First-principles data

compound	space group	theory	electronic DOS in a window of about ±0.2 eV centered on the Fermi energy [states/eV per atom]	degree of spin polarisation around E$_{F}$ [%]	elastic stiffness constant C$_{11}$ [GPa]	elastic stiffness constant C$_{12}$ [GPa]	elastic stiffness constant C$_{44}$ [GPa]	largest atomic spin magnetic moment [μB]
NiPd$_{2}$Zn	#225	HISS	0.556	-80.38	123.0	197.5	149.9	1.048